Simulation summary

PET-OMat-S (machine-learned potential) predicts that monoclinic TaNb2CO2 [Cm, no. 8] (uniaxial strain ∥ [010]: +1.5%, transverse dimensions constant) has a strain energy of 3.177 meV per atom and a uniaxial tensile stress (negative in compression) of 5.795 GPa.